Computed values

| formula | space group | method | lowest zone-center optical phonon frequency (negative if imaginary) [cm⁻¹] |
|---|---|---|---|
| Mg2CdZn3Te6 | P3m1, #156 | MACE-MPA-0 (machine-learned potential) | -35.93 |